{"formula": "monoclinic PdNi", "sg": "C2/m", "xc": "r2SCAN", "density of states within about 0.2 eV of the Fermi level [states/eV per atom]": 1.086, "mean Fermi velocity [10⁵ m/s]": 2.973, "spin polarisation near the Fermi level [%]": -77.26, "largest spin moment on one atom [μB]": 0.957}